Computed values

Within r2SCAN, Ni6CuSb (#187) is found to have a maximum local spin magnetic moment μ_spin within a sphere of 0.44 μB. SrMgRu2O8 (#164) was studied in r2SCAN, where its maximum local spin magnetic moment μ_spin within a sphere equals 0.78 μB. VCrGaN (P-3m1) was studied in r2SCAN, where its maximum local spin magnetic moment μ_spin within a sphere equals 2.27 μB. Within r2SCAN, TaCo3In2 (P4/mmm) is found to have a maximum local spin magnetic moment μ_spin within a sphere of 1.18 μB. EuGd2O4 (#227) was studied in r2SCAN, where its maximum local spin magnetic moment μ_spin within a sphere equals 6.86 μB, its avg. spin splitting (VBM − 1 eV to VBM) equals 0.001 eV, its mean spin splitting ⟨ΔEs⟩ of the empty bands (lowest 1 eV) equals 0.026 eV and its total energy of the lowest non-AM ordering minus that of the lowest AM ordering equals 0.4 meV per magnetic atom. Within r²SCAN+U+rVV10, C3H7CoNO7 (P212121) is found to have a maximum local spin magnetic moment μ_spin within a sphere of 2.62 μB, an avg. spin splitting (VBM − 1 eV to VBM) of 0.011 eV, a mean spin splitting ⟨ΔEs⟩ of the empty bands (lowest 1 eV) of 0.003 eV and a total energy of the lowest non-AM ordering minus that of the lowest AM ordering of 0.8 meV per magnetic atom. ZrMnGa5 (P4/mmm) was studied in r2SCAN, where its maximum local spin magnetic moment μ_spin within a sphere equals 2.56 μB. Within r2SCAN, K3SrCm2O6 (#12) is found to have a maximum local spin magnetic moment μ_spin within a sphere of 6.03 μB. monoclinic Gd2MoO6 was studied in r2SCAN, where its maximum local spin magnetic moment μ_spin within a sphere equals 6.85 μB and its total energy of the lowest non-AM ordering minus that of the lowest AM ordering equals -0.2 meV per magnetic atom. Mn3SnCl8 (#166) was studied in r²SCAN+U+rVV10, where its maximum local spin magnetic moment μ_spin within a sphere equals 4.51 μB. SrMn2CrF8 (#65) was studied in r²SCAN+U, where its maximum local spin magnetic moment μ_spin within a sphere equals 4.26 μB. Gd4C2Br3 (#62) was studied in r2SCAN, where its maximum local spin magnetic moment μ_spin within a sphere equals 7.06 μB and its total energy of the lowest non-AM ordering minus that of the lowest AM ordering equals -4.3 meV per magnetic atom. Fr2ReCl6 (Fm-3m) was studied in r²SCAN+rVV10, where its maximum local spin magnetic moment μ_spin within a sphere equals 1.83 μB. Cs2V5O13 (#107) was studied in r²SCAN+U, where its maximum local spin magnetic moment μ_spin within a sphere equals 0.61 μB. Gd2AlGe6 (#12) was studied in r2SCAN, where its maximum local spin magnetic moment μ_spin within a sphere equals 7.10 μB and its total energy of the lowest non-AM ordering minus that of the lowest AM ordering equals -14 meV per magnetic atom. Within r2SCAN, GdCd3 (P63/mmc) is found to have a maximum local spin magnetic moment μ_spin within a sphere of 7.26 μB.